Calculations on Zr3Co2Cu3 (space group P-62m) (ε = -2.25% along [0001], all other strain components zero) with DFT-r2SCAN yield an average nearest-neighbor distance ⟨dNN⟩ of 2.565 angstrom, a shortest center-to-vertex distance in the Co coordination polyhedron of 2.563 angstrom and a maximum first-shell bond length around cobalt of 2.666 angstrom.

With DFT-PBEsol, we obtain for RbO4Cl (space group P42/nmc) (cell parameters taken from CsO4Cl) an average nearest-neighbor distance ⟨dNN⟩ of 1.758 angstrom and an average of the 12 shortest interatomic distances from the Rb site of 3.278 angstrom.

With DFT-r2SCAN, we obtain for In3Ga4SbAs6 (space group Cm) ((001) biaxial strain, ε∥ = +2%, ε⊥ = 0) an average nearest-neighbor distance ⟨dNN⟩ of 2.540 angstrom, a shortest center-to-vertex distance in the Ga coordination polyhedron of 2.474 angstrom and a maximum first-shell bond length around gallium of 2.660 angstrom.

With DFT-r2SCAN, we obtain for In8Al2P8BiSb (space group Pm) ((010) biaxial strain, ε∥ = +2%, ε⊥ = 0) an average nearest-neighbor distance ⟨dNN⟩ of 2.558 angstrom.

Calculations on PbS (space group P63mc) ((0001) biaxial strain, ε∥ = +2%, ε⊥ = 0) with r²SCAN+rVV10 yield an average nearest-neighbor distance ⟨dNN⟩ of 2.701 angstrom, a shortest center-to-vertex distance in the Pb coordination polyhedron of 2.701 angstrom and a maximum first-shell bond length around lead of 2.702 angstrom.

With DFT-HSE06, we obtain for Mg2HgZnS4 (space group I-42m) (+0.75% [100]/[001] shear strain) an average nearest-neighbor distance ⟨dNN⟩ of 2.404 angstrom, a shortest center-to-vertex distance in the Hg coordination polyhedron of 2.565 angstrom and a maximum first-shell bond length around mercury of 2.565 angstrom.

With DFT-r2SCAN, we obtain for Sc2Ga3 (space group Immm) (+1.5% biaxial strain in the (100) plane, other dimensions held) an average nearest-neighbor distance ⟨dNN⟩ of 2.681 angstrom, a shortest center-to-vertex distance in the Ga coordination polyhedron of 2.487 angstrom and a maximum first-shell bond length around gallium of 2.553 angstrom.

Calculations on LiHTe (space group Pmc21) (+2.25% biaxial strain in the (100) plane, other dimensions held) with DFT-PBEsol yield an average nearest-neighbor distance ⟨dNN⟩ of 2.066 angstrom, a shortest center-to-vertex distance in the Li coordination polyhedron of 2.833 angstrom and a maximum first-shell bond length around lithium of 2.842 angstrom.

Calculations on chalcopyrite AgGaS2 ((100) biaxial strain, ε∥ = +3.6%, ε⊥ = 0) with DFT-r2SCAN yield an average nearest-neighbor distance ⟨dNN⟩ of 2.402 angstrom, a shortest center-to-vertex distance in the S coordination polyhedron of 2.327 angstrom and a maximum first-shell bond length around sulfur of 2.629 angstrom.

Calculations on SnSe2 (space group R-3m) (+3% uniaxial strain along [11-20], other dimensions held) with HSE06+D3 yield an average nearest-neighbor distance ⟨dNN⟩ of 2.687 angstrom, a shortest center-to-vertex distance in the Se coordination polyhedron of 2.687 angstrom and a maximum first-shell bond length around selenium of 2.728 angstrom.

With DFT-r2SCAN, we obtain for Sr3SiO (space group Pnma) (+1.5% shear strain between [100] and [010]) an average nearest-neighbor distance ⟨dNN⟩ of 2.684 angstrom, a shortest center-to-vertex distance in the Si coordination polyhedron of 3.185 angstrom and a maximum first-shell bond length around silicon of 3.573 angstrom.

Calculations on ordered LuW0.5Mo0.5 (space group P4mm) (cell parameters taken from Sc2WMo) with DFT-r2SCAN yield an average nearest-neighbor distance ⟨dNN⟩ of 2.793 angstrom and an average of the 13 shortest interatomic distances from the Lu site of 3.192 angstrom.

With DFT-PBEsol, we obtain for Ti2FeCu9 (space group P4/mmm) (cell parameters taken from Ti2FeNi9) an average nearest-neighbor distance ⟨dNN⟩ of 2.473 angstrom and an average of the 12 shortest interatomic distances from the Cu site of 2.501 angstrom.

Calculations on CaMgGa4 (space group P6/mmm) (cell parameters taken from SrMgGa4) with DFT-r2SCAN yield an average nearest-neighbor distance ⟨dNN⟩ of 2.804 angstrom and an average of the 14 shortest interatomic distances from the Ca site of 3.371 angstrom.

With DFT-r2SCAN, we obtain for Sn3Se2Te (space group P2/m) (cell parameters taken from Ge3Se2Te) an average nearest-neighbor distance ⟨dNN⟩ of 2.838 angstrom and an average of the 6 shortest interatomic distances from the Sn site of 2.871 angstrom.

Calculations on hexagonal ZrO ((0001) biaxial strain, ε∥ = +1.5%, ε⊥ = 0) with DFT-r2SCAN yield an average nearest-neighbor distance ⟨dNN⟩ of 2.204 angstrom, a shortest center-to-vertex distance in the O coordination polyhedron of 2.165 angstrom and a maximum first-shell bond length around oxygen of 2.284 angstrom.